Calculated properties

hexagonal BaAgBi (space group #194) / DFT-r2SCAN / incompressibility 38 GPa
cubic La8MgAl7O24 (space group #221) / DFT-r2SCAN / incompressibility 201 GPa
tetragonal Li2AgSn2 (space group #141) / DFT-r2SCAN / incompressibility 48 GPa
Ta3Zn3N (space group Fd-3m) / DFT-r2SCAN / incompressibility 203 GPa
orthorhombic Sc2SiAs (space group #63) / DFT-r2SCAN / incompressibility 95 GPa
NaCo4O8 (space group R-3m) / DFT-r2SCAN / incompressibility 66 GPa
Ta3AlC2 MAX phase / DFT-PBEsol / incompressibility 237 GPa
monoclinic Ag2HgSiTe2Se2 (space group #5) / r²SCAN+rVV10 / incompressibility 35 GPa